{"compound": "Mg₅ZnO₆", "space_group": "R32", "system": "Cd_{Zn} center, substitution level 1/4", "method": "HSE06", "calculated widest DOS gap near the Fermi level E_F [eV]": 4.248, "calculated energy separation between the highest filled and lowest empty states [eV]": 4.248}
{"compound": "InGa₅P₆", "space_group": "P-4m2", "system": "neutral In_{Ga} center (site 3 of 3), 24-atom simulation cell", "method": "HSE06", "calculated widest DOS gap near the Fermi level E_F [eV]": 2.130, "calculated energy separation between the highest filled and lowest empty states [eV]": 2.130}
{"compound": "Pb6Cd2SeTe7", "space_group": "Pm", "system": "neutral O interstitial, 32-atom cell", "method": "GW (G0W0 from r2SCAN)", "calculated widest DOS gap near the Fermi level E_F [eV]": 0.907, "calculated energy separation between the highest filled and lowest empty states [eV]": 0.907}
{"compound": "Zn2AlNO2", "space_group": "Cmc21", "system": "Cu substituting for Zn, 1 in 12", "method": "DD-RSH-CAM", "remark": "doubtful", "calculated widest DOS gap near the Fermi level E_F [eV]": 4.484}
{"compound": "ZnIn2VO6", "space_group": "P1", "method": "HISS", "remark": "doubtful", "calculated widest DOS gap near the Fermi level E_F [eV]": 4.061}
{"compound": "Cd₂HgS₃", "space_group": "P1", "system": "Bi_{Cd} center (site 2 of 3), substitution level 1/12", "method": "HSE06", "calculated widest DOS gap near the Fermi level E_F [eV]": 1.480, "calculated energy separation between the highest filled and lowest empty states [eV]": 0.000}
{"compound": "GeSiO4", "space_group": "I-4", "method": "sX-LDA", "calculated widest DOS gap near the Fermi level E_F [eV]": 6.568, "calculated energy separation between the highest filled and lowest empty states [eV]": 6.568}
{"compound": "calcium tellurate", "space_group": "P2/c", "system": "Sb_{Ca} center, substitution level 1/8", "method": "PBEsol", "calculated widest DOS gap near the Fermi level E_F [eV]": 1.260, "calculated energy separation between the highest filled and lowest empty states [eV]": 0.000}
{"compound": "InGa4AsSb4", "space_group": "Cm", "method": "r²SCAN", "calculated widest DOS gap near the Fermi level E_F [eV]": 0.335, "calculated energy separation between the highest filled and lowest empty states [eV]": 0.335}
{"compound": "CdZn₇Se₂Te₆", "space_group": "Pmm2", "method": "HSE06", "calculated widest DOS gap near the Fermi level E_F [eV]": 1.888, "calculated energy separation between the highest filled and lowest empty states [eV]": 1.888}
{"compound": "Mg₂TeO₅", "space_group": "C2/c", "system": "Sb_{Mg} center, substitution level 1/12", "method": "r²SCAN", "calculated widest DOS gap near the Fermi level E_F [eV]": 1.112, "calculated energy separation between the highest filled and lowest empty states [eV]": 0.726}
{"compound": "ordered InP₀.₁₂₅As₀.₈₇₅", "space_group": "R3m", "method": "HSE06", "calculated widest DOS gap near the Fermi level E_F [eV]": 0.473, "calculated energy separation between the highest filled and lowest empty states [eV]": 0.473}